ScNbNi2Sn2 [Pmn21] by r2SCAN shifted to the HSE06 gap => refractive index at 589 nm for light polarized along a 5.66, refractive index at 589 nm for light polarized along b 4.53, refractive index nc at 589 nm 5.67
orthorhombic Gd3BiO4Br4 [Amm2, #38] by r2SCAN+rVV10 shifted to the HSE06 gap => refractive index at 589 nm for light polarized along a 2.19, refractive index at 589 nm for light polarized along b 2.20, refractive index nc at 589 nm 2.09
monoclinic CrO2Cl2 [P21, #4] by r2SCAN+rVV10 shifted to the HSE06 gap => refractive index at 589 nm for light polarized along b 2.14, index of refraction at 29° to the a-axis for a wavelength of 589 nm 2.15, index of refraction at 589 nm for light polarized 12° from the c-axis 2.21
rhombohedral cesium cerium cobalt chloride CsCeCo2Cl8 [R-3, #148] by r2SCAN+U+rVV10 shifted to the HSE06 gap => ordinary refractive index at 589 nm 1.67, refractive index nc at 589 nm 1.69
orthorhombic barium titanium nitride Ba7TiN6 [Pbcn, #60] by r2SCAN shifted to the HSE06 gap => refractive index at 589 nm for light polarized along a 2.98, refractive index at 589 nm for light polarized along b 2.94, refractive index nc at 589 nm 3.06
Rb2BeSe2 [Ibam] by r2SCAN+rVV10 shifted to the HSE06 gap => refractive index at 589 nm for light polarized along a 2.06, refractive index at 589 nm for light polarized along b 2.07, refractive index nc at 589 nm 2.13
monoclinic C13H17BrO5S [P21, #4] by r2SCAN+rVV10 shifted to the HSE06 gap => refractive index at 589 nm for light polarized along b 1.62, index of refraction at 51° to the a-axis for a wavelength of 589 nm 1.74, index of refraction at 589 nm for light polarized 37° from the c-axis 1.76
tetragonal Ag4TeO5 [I4/m, #87] by r2SCAN shifted to the HSE06 gap => ordinary refractive index at 589 nm 2.86, refractive index nc at 589 nm 2.25
monoclinic potassium palladium rhodium oxide K2PdRh2O6 [C2/m, #12] by r2SCAN shifted to the HSE06 gap => RI (λ = 589 nm, ⊥ ab plane) 2.19, refractive index at 589 nm for light polarized along b 3.10, refractive index at 589 nm for light polarized along a 3.11
monoclinic strontium vanadium oxide Sr8V6O19 [C2, #5] by r2SCAN+U shifted to the HSE06 gap => index of refraction at 45° to the a-axis for a wavelength of 589 nm 2.16, index of refraction at 589 nm for light polarized 45° from the c-axis 2.85, refractive index at 589 nm for light polarized along b 3.45
triclinic C24H40FeN2O4 [P-1, #2] by r2SCAN+rVV10 shifted to the HSE06 gap => index of refraction at 589 nm for light polarized 47° from the c-axis 1.63, n (λ = 589 nm, E at 35° to b) 1.63, index of refraction at 46° to the a-axis for a wavelength of 589 nm 1.67
KCuCrF6 [P21/c] by r2SCAN+U shifted to the HSE06 gap => index of refraction at 9° to the a-axis for a wavelength of 589 nm 1.49, refractive index at 589 nm for light polarized along b 1.52, refractive index (589 nm, nearly ⊥ ab plane) 1.54
trigonal RbNaGe2As2 [P3m1, #156] by r2SCAN+rVV10 shifted to the HSE06 gap => ordinary refractive index at 589 nm 4.24, refractive index nc at 589 nm 3.10
triclinic C14H6BiClN2O4 [P-1, #2] by r2SCAN+rVV10 shifted to the HSE06 gap => index of refraction at 589 nm for light polarized 17° from the c-axis 1.72, index of refraction at 43° to the a-axis for a wavelength of 589 nm 2.16, refractive index at 589 nm nearly normal to the ac plane 2.39
tetragonal francium plutonium oxide Fr2PuO4 [I4/mmm, #139] by r2SCAN shifted to the HSE06 gap => ordinary refractive index at 589 nm 2.13, refractive index nc at 589 nm 2.07
triclinic C8H15ClN4O3 [P-1, #2] by r2SCAN+rVV10 shifted to the HSE06 gap => index of refraction at 4° to the a-axis for a wavelength of 589 nm 1.55, refractive index n along b* at 589 nm 1.80, refractive index nc at 589 nm 2.17